Compound; Space group; System; Method; Remark; Result; lab value
ThCr2Si2-type BaRu2As2; -; neutral antisite ruthenium on the arsenic sublattice (RuAs), supercell size: 25 atoms, reference: pure elements; optB88-vdW; doubtful: it includes the strain energy of another functional's geometry; formation energy 3.55 eV; -
monoclinic Sc3SiSe; P2_1/m; (100) slab, film 14.9 angstroms in thickness; HSE12; -; work function 2.92 eV; -
tetragonal Ta4Al5; I4/mmm; (110) slab, film 12.5 angstroms in thickness; r2SCAN meta-GGA; -; theoretical band gap 0.00 eV; -
δ-MoN; P6_3mc; iridium at the molybdenum position (IrMo) (site 1 of 2), with 4.17% iridium; DFT-LDA; -; density of states within about 0.4 eV of the Fermi level 0.378 states/eV per atom; -
orthorhombic ordered CdS0.6Se0.4; Immm; (100) slab, film 7.7 angstroms in thickness; r2SCAN+SOC; doubtful: it includes the strain energy of another functional's geometry; surface energy 0.62 J/m2; -
SrAl12; C2/m; Ge substituting for Al (site 3 of 3), 1 in 24; PET-OMat-S (machine-learned potential); -; substitution energy 0.42 eV; -
cubic Sc6Sn2N; Fm-3m; -; MACE-MPA-0 (machine-learned potential); -; "longitudinal speed of sound in a polycrystal 5.374 km/s; transverse speed of sound in a polycrystal 2.889 km/s; elastic Debye temperature 350.9 K"; -
orthorhombic Sb2SeTe2; Pnma; neutral antisite antimony on the selenium sublattice (SbSe), supercell size: 40 atoms, reference: pure elements; GGA-PBEsol; -; formation energy 1.37 eV; -
trigonal Hg2Zn4SeTe5; P3m1; neutral oxygen interstitial (O_i), supercell size: 36 atoms; revM06; -; "theoretical widest gap near the Fermi level 2.368 eV; theoretical gap between filled and empty levels 2.368 eV"; -
monoclinic Hf2TiMoSi2; P2_1/m; (100) slab, film 13.8 angstroms in thickness; GGA-PBEsol; -; surface energy 2.69 J/m2; -
MgGa6Al; P4/mmm; neutral Al vacancy, 32-atom cell; r2SCAN+SOC; -; density of states within about 0.4 eV of the Fermi level 0.350 states/eV per atom; -
tetragonal MgAuCu2; I4/mmm; (100) slab, film 7.7 angstroms in thickness; HSE06 hybrid DFT; -; work function 3.96 eV; -
hexagonal CaAu2In; P6_3/mmc; (10-10) slab, film 12.2 angstroms in thickness; HSE06 hybrid DFT; -; density of states within about 0.2 eV of the Fermi level 0.409 states/eV per atom; -
rhombohedral Co2Pd3; R-3m; -; r2SCAN meta-GGA; -; "lattice constant a 2.693 Å; lattice constant c 32.24 Å; density 10.75 g/cm³; mean distance to the nearest neighbour 2.558 Å; shortest distance between two atoms 2.445 Å"; -
rhombohedral Cs2Rb2HgBi2; R-3m; tellurium at the bismuth position (TeBi), 1/8 substitution; GGA-PBEsol; -; substitution energy -0.66 eV; -
triclinic InSeO3F; P-1; (001) slab, film 13.1 angstroms in thickness; vdW-DF3-opt1; doubtful: it includes the strain energy of another functional's geometry; surface energy 0.43 J/m2; -
tetragonal Zr2Al3; P4/m; (110) slab, film 18.7 angstroms in thickness; r2SCAN+D3(BJ); -; theoretical band gap 0.00 eV; -
Hf2Zn3; -; (001) film, about 8 Å thick, with Hg for the outermost Zn; GGA-PBEsol; -; work function 4.74 eV; -
CoNiCu2; C2/m; -; r2SCAN meta-GGA; -; "density 9.091 g/cm³; mean distance to the nearest neighbour 2.407 Å; lattice constant a 8.221 Å; lattice constant b 4.914 Å; lattice constant c 5.989 Å; β of the conventional cell 132.4 °"; -
monoclinic Ti2Mo3; C2/m; (100) slab, film 12.7 angstroms in thickness; WC; -; density of states within about 0.2 eV of the Fermi level 1.160 states/eV per atom; -
monoclinic SrP3; C2/m; antimony at the phosphorus position (SbP) (site 4 of 4), 1/24 substitution; r2SCAN meta-GGA; -; "lattice constant a 11.64 Å; lattice constant b 7.512 Å; lattice constant c 8.654 Å; mean distance from the doped site to its 2 nearest neighbours 2.521 Å; change in volume per atom 2.103 %"; -
monoclinic LaSeO3F; P2_1/m; (010) slab, film 11.1 angstroms in thickness; HSE12s; doubtful: the cells may differ in a second way, such as a distortion that only some of them made, so their differences needn't come from the stated change; electron affinity 1.76 eV; -
MoAl5; R-3c; Zn substituting for Mo, 25% Zn; r2SCAN+SOC; -; density of states within about 0.4 eV of the Fermi level 0.348 states/eV per atom; -
Ta3WMo2; -; thin film exposing the (100) face, approximately 9 Å thick, indexed in the ordered unit cell, with Ru on the outermost Mo sites; HSE06 hybrid DFT; -; work function 4.68 eV; -
monoclinic NaH3N2C2O3; P2_1/m; arsenic at the oxygen position (AsO) (site 1 of 3), 1/12 substitution; DFT-LDA; doubtful: it includes the strain energy of another functional's geometry; substitution energy 4.75 eV; -
tetragonal VNbO4; I4_1/a; (001) slab, film 12.6 angstroms in thickness; PET-OMat-S (machine-learned potential); doubtful: the cells may differ in a second way, such as a distortion that only some of them made, so their differences needn't come from the stated change; surface energy 0.43 J/m2; -
monoclinic KO3I; P2_1/m; (010) slab, film 9.6 angstroms in thickness; GGA-PBEsol; -; surface energy 0.18 J/m2; -
rhombohedral V2WMo2; R-3m; -; MACE-MPA-0 (machine-learned potential); -; lowest optical phonon at the zone centre (negative if imaginary) 171.2 cm⁻¹; -
tetragonal Ta4NbW; P4/mmm; (110) slab, film 9.2 angstroms in thickness; r2SCAN meta-GGA; doubtful; density of states within about 0.2 eV of the Fermi level 1.006 states/eV per atom; -
rock-salt ScN; Fm-3m; rhodium at the scandium position (RhSc), 1/27 substitution; r2SCAN50; -; "theoretical widest gap near the Fermi level 3.870 eV; theoretical gap between filled and empty levels 3.870 eV"; undoped ScN (Fm-3m): band gap = 0.9 eV
monoclinic Ca5MgS6; C2/m; neutral oxygen interstitial (O_i), supercell size: 36 atoms; DD-r2SCANH; -; "theoretical widest gap near the Fermi level 4.349 eV; theoretical gap between filled and empty levels 4.349 eV"; -
Sc2PBi; R3m; (11-20) surface, 5.6 Å film; MS0; -; density of states within about 0.2 eV of the Fermi level 0.723 states/eV per atom; -